An O atom (bonded to 2 Ga and 1 Zn; 2.73 Å from the defect) at interstitial H (charge -1; as a hydroxyl; nearest metals Ga at 2.3 Å, Zn at 2.6 Å, Ga at 2.6 Å, In at 2.8 Å and Zn at 2.9 Å) in amorphous In-Ga-Zn-O (In:Ga:Zn = 1:4:1) was studied in DFT (r2SCAN) (remark: not checked against measurements; a learned potential made the glass; metals trap two of the electrons, and in HSE06 such forms are almost never as stable as charge +1; includes a lasting rearrangement of the glass; without the cell's charged background, about 0.2 eV higher per unit of positive charge; with the core hole its sign may differ), where its initial-state O 1s core-level binding energy shift relative to the O average in the defect-free film equals 0.43 eV and its defect-induced initial-state shift in the O 1s binding energy of the same atom equals -0.04 eV.
Within DFT (r2SCAN), an O atom (bonded to 4 In and 1 Zn; 3.71 Å from the defect) at interstitial H (charge -1; as a hydroxyl; nearest metals In at 2.6 Å, In at 2.8 Å, In at 2.8 Å, In at 2.8 Å and In at 3.2 Å) in amorphous In-Zn mixed oxide with a molar In-to-Zn ratio of 2:1 (remark: not checked against measurements; a learned potential made the glass; it may ionize in a larger cell; metals trap two of the electrons, and in HSE06 such forms are almost never as stable as charge +1; includes a lasting rearrangement of the glass; without the cell's charged background, about 0.2 eV higher per unit of positive charge; with the core hole its sign may differ) is found to have an initial-state O 1s core-level binding energy shift relative to the O average in the defect-free film of -0.01 eV and a defect-induced initial-state shift in the O 1s binding energy of the same atom of -0.08 eV.
Within DFT (r2SCAN), an O atom (bonded to 2 Ga; 3.11 Å from the defect) at an O vacancy (charge +2; the missing O was bonded to 2 Ga; nearest metals Ga at 2.7 Å, Ga at 2.7 Å, Ga at 2.9 Å, Ga at 2.9 Å and Ga at 3.4 Å) in amorphous In-Ga mixed oxide with a molar In-to-Ga ratio of 1:5 (remark: not checked against measurements; a learned potential made the glass; includes a lasting rearrangement of the glass; without the cell's charged background, about 0.2 eV higher per unit of positive charge; with the core hole its sign may differ) is found to have an initial-state O 1s core-level binding energy shift relative to the O average in the defect-free film of -0.36 eV and a defect-induced initial-state shift in the O 1s binding energy of the same atom of 0.00 eV.
An O atom (bonded to 3 In and 1 Zn; 2.92 Å from the defect) at an O vacancy holding one H (charge -1; as H on metal; the missing O was bonded to 1 In and 2 Ga; nearest metals Ga at 1.9 Å, Ga at 2.0 Å, In at 2.3 Å, In at 3.0 Å and Zn at 3.5 Å) in amorphous In-Ga-Zn-O (In:Ga:Zn = 2:1:1) was studied in DFT (r2SCAN) (remark: not checked against measurements; a learned potential made the glass; it may ionize in a larger cell; metals trap two of the electrons, and in HSE06 such forms are almost never as stable as charge +1; without the cell's charged background, about 0.2 eV higher per unit of positive charge; with the core hole its sign may differ), where its initial-state O 1s core-level binding energy shift relative to the O average in the defect-free film equals -0.34 eV and its defect-induced initial-state shift in the O 1s binding energy of the same atom equals -0.01 eV.